First-principles data

At the r²SCAN+rVV10 level, a Si atom (in H2Si2; bonded to H and Si, and to 4 Ta of the surface; one of 2 alike) of reacted Si2H6 (split into H2Si2 (on Ta) and 4 × H (on Ta)) on clean (110) surface of tantalum (adsorbed at an areal density of 0.81/nm²) (remark: other products may be lower) shows a d_Si-H of 1.49 angstrom, a d(Si–Si) of 2.58 angstrom, a shortest adsorbate–surface Si–Ta distance of 2.53 angstrom, a largest Si(adsorbate)–Ta(surface) bond distance of 3.08 angstrom and a height h above the top non-H atom of the adsorbate-free slab of 1.9 angstrom. At the r²SCAN+rVV10 level, a Si atom (in C4H13N2Si; bonded to H and 2 N, and to O of the surface) of the adsorbed product of the step SiH(NMe2)3 → SiH(NMe2)2* + NMe2* on bare monoclinic HfO2(-111) (coverage 0.76 per nm²) (remark: the product may have lower forms) shows a d_Si-H of 1.49 angstrom, a shortest Si–N bond of 1.79 angstrom, a longest Si–N bond length of 1.80 angstrom, a Si–O bond length to the surface of 1.61 angstrom and a height h above the top non-H atom of the adsorbate-free slab of 1.4 angstrom. According to r²SCAN+rVV10, a Si atom (in H8NSi3; bonded to 2 H and N, and to O of the surface; Si-N 1.80 Å, Si-surface O 1.60 Å) of reacted trisilylamine (split into H8NSi3 (on O and Zn) and H (on Zn)) on hydroxylated wurtzite ZnO(0001), with 5.6 bridging OH per nm² (coverage 0.92 per nm²) (remark: the slab has an unscreened polarization field; other products may be lower) has a d_Si-H of 1.49 angstrom and a height h above the top non-H atom of the adsorbate-free slab of 1.6 angstrom. At the r²SCAN+rVV10 level, a surface Si atom (bonded to H and 2 Si, and to C of the adsorbate; 1.4 Å below the adsorbate-free surface's top heavy atom) beside reacted NiCp2 (inserted into a surface Si-Si bond) on Si(100)-(2×1) slab with one OH at the same end of every dimer in a row and one H at the opposite end (adsorbed at an areal density of 0.85/nm²) (remark: the surface is metastable, as it has a lower form; other products may be lower) shows a d_Si-H of 1.50 angstrom, a Si-Si bond length (min) of 2.34 angstrom, a largest bond length d(Si–Si) of 2.35 angstrom and a silicon–carbon bond distance to the adsorbate of 1.92 angstrom.